Calculated properties

[HSE06] Y2GaSi2, (100) film, about 8 Å thick (on the ordered crystal's own axes), with Lu for the outermost Y: average DOS within approximately ±0.2 eV of the Fermi level = 0.355 states/eV per atom
[SOGGA] Ni2AgSi, thin (110)-oriented layer, ~8 Å thick, indexed on the ordered crystal's axes, outermost Ag replaced by Cu: average DOS within approximately ±0.2 eV of the Fermi level = 0.461 states/eV per atom
[r2SCAN+rVV10] Ti2TaCo3 in P4/mmm, (101) face, slab thickness = 11.0 Å: average DOS within approximately ±0.2 eV of the Fermi level = 0.690 states/eV per atom, electron spin polarization in an energy window around EF = 39.66 %, highest spin magnetic moment among all atomic sites = 1.514 Bohr magnetons
[PBEsol] SrFeCoSi2 in I-4m2, (100) face, slab thickness = 7.9 Å: average DOS within approximately ±0.2 eV of the Fermi level = 0.715 states/eV per atom, electron spin polarization in an energy window around EF = -15.61 %, highest spin magnetic moment among all atomic sites = 1.667 Bohr magnetons
[SCAN+rVV10] IrPtSn4 in P4/mmm, (101) face, slab thickness = 3.7 Å (remark: doubtful): average DOS within approximately ±0.2 eV of the Fermi level = 0.539 states/eV per atom
[HSE06] NbPd7 in I4/mmm: average DOS within approximately ±0.2 eV of the Fermi level = 0.315 states/eV per atom
[r2SCAN+SOC] MgHfPtPd in F-43m: average DOS within approximately ±0.2 eV of the Fermi level = 0.490 states/eV per atom, average vF = 6.291 10⁵ m/s
[HSE06] Pd7In3 in C2/m, (110) face, slab thickness = 7.8 Å: average DOS within approximately ±0.2 eV of the Fermi level = 0.303 states/eV per atom
[r²SCAN] ScPdAuAg in I-4m2: average DOS within approximately ±0.2 eV of the Fermi level = 0.397 states/eV per atom, average vF = 5.131 10⁵ m/s
[LDA] Cu2Sn3 in R-3c, (0001) surface, 10.5 Å film: average DOS within approximately ±0.2 eV of the Fermi level = 0.507 states/eV per atom
[r²SCAN] Ca6NiAs2 in P-62m: average DOS within approximately ±0.2 eV of the Fermi level = 0.563 states/eV per atom
[PBEsol] Mn5Si in P-62m, (10-10) face, slab thickness = 7.3 Å (remark: doubtful): average DOS within approximately ±0.2 eV of the Fermi level = 0.932 states/eV per atom, electron spin polarization in an energy window around EF = -3.38 %, highest spin magnetic moment among all atomic sites = 2.821 Bohr magnetons
[r²SCAN] Nb5Al3 in I4/mcm, (101) face, slab thickness = 11.3 Å: average DOS within approximately ±0.2 eV of the Fermi level = 0.821 states/eV per atom
[MS-PBEl] ScPd in Cmcm: average DOS within approximately ±0.2 eV of the Fermi level = 0.661 states/eV per atom, average vF = 4.444 10⁵ m/s
[r2SCAN+D3(BJ)-ATM] Nb5IrRh4 in P4/mmm, (110) surface, 4.0 Å film (remark: doubtful): average DOS within approximately ±0.2 eV of the Fermi level = 1.065 states/eV per atom
[MGGAC] Hf4CN3 in P-3m1: average DOS within approximately ±0.2 eV of the Fermi level = 0.225 states/eV per atom
[r2SCAN+D3(BJ)] Hf5Zn in P4/mmm, (110) face, slab thickness = 6.7 Å: average DOS within approximately ±0.2 eV of the Fermi level = 1.324 states/eV per atom
[SOGGA] In4SbTe3 in I4/mmm, (100) face, slab thickness = 12.3 Å: average DOS within approximately ±0.2 eV of the Fermi level = 0.370 states/eV per atom
[PBEsol] YAl in Cmcm, (001) face, slab thickness = 8.8 Å: average DOS within approximately ±0.2 eV of the Fermi level = 0.814 states/eV per atom
[LDA] Sc3Zr in P4/mmm: average DOS within approximately ±0.2 eV of the Fermi level = 1.631 states/eV per atom, average vF = 2.169 10⁵ m/s
[r²SCAN] Ti4Ru5Ge in P4/mmm, (110) surface, 8.6 Å film (remark: doubtful): average DOS within approximately ±0.2 eV of the Fermi level = 0.533 states/eV per atom
[PBEsol] Ti2NiAu in P4mm, (110) face, slab thickness = 11.1 Å: average DOS within approximately ±0.2 eV of the Fermi level = 0.774 states/eV per atom
[HSE03] Zr2NbBi in P4/mmm, (110) face, slab thickness = 7.8 Å: average DOS within approximately ±0.2 eV of the Fermi level = 0.965 states/eV per atom
[vdW-DF2] LaIrGe2Si in I4mm, (100) surface, 4.4 Å film: average DOS within approximately ±0.2 eV of the Fermi level = 0.689 states/eV per atom